Calculated properties

1. alpha-Al2O3 [R-3c], Cd on Al's site, charge 0, spin 1/2, about C1 symmetry, nucleus: O with 3 Al at 1.87 to 2.01 Å and 1 Cd at 2.18 Å, with the most spin: r2SCAN on HSE06 geometries e²qQ/h for ¹⁷O -3.81 MHz, spin density integrated over the atom's Voronoi cell 0.254 electrons